Simulation summary

formula; symmetry; system; method; result
RbZnP; P6_3/mmc, #194; -; r²SCAN; total magnetic moment per atom 0.00 μB/atom
(01-15) In2Ti5N3 surface; R-3m, #166; -; r²SCAN; E_vac − E_F 3.81 eV
GeNb2O6; C2/c, #15; Ti incorporated on the Nb sublattice (Ti_Nb); r2SCAN, against HSE06's band edges; "donor level below the CBM 1.95 eV; acceptor level above the VBM 0.78 eV; deepest defect level measured from the nearest band edge 0.78 eV; peak emission energy E_em of the defect 1.24 eV; classical capture barrier 0.50 eV"
Be15MnS16; I-43m, #217; -; r²SCAN; "crystallographic density D_x 2.45 g cm⁻³; formation energy with respect to competing phases 20 meV per atom; cohesive energy of the solid 4.55 eV per atom"
(0001) hexagonal Ni3Sn surface; -; without spin polarization; r²SCAN; E_vac − E_F 4.78 eV
Cs6OBr4; R-3c; -; HSE; calculated direct gap E_g^dir 3.14 eV
GdMg2Rh; Cmcm, #63; -; r²SCAN; "specific surface energy of the easiest face in its most favourable termination 0.82 J/m2; work function of the most stable termination of the lowest-energy surface 3.17 eV"
Ba8ScCr7F40; P1, #1; -; r2SCAN+U; bulk elastic modulus 48 GPa
CsAu2Bi2; C2/m, #12; -; r2SCAN+rVV10; E_form -0.24 eV per atom
Nb2Te; P4/nmm; -; r2SCAN+D4; "rigidity modulus 33 GPa; E-modulus 84 GPa"
CuGe12Si16As3; P1, #1; -; evGW0 from r2SCAN; smallest direct gap from eigenvalue self-consistent GW0 0.80 eV
(110) Co2MnAl surface; Fm-3m, #225; -; r²SCAN; "E_ads(H) from r2SCAN -1.07 eV; E_ads(S) from r2SCAN -2.822 eV; hydrogen adsorption energy minus sulfur adsorption energy with the r2SCAN meta-GGA functional 1.75 eV"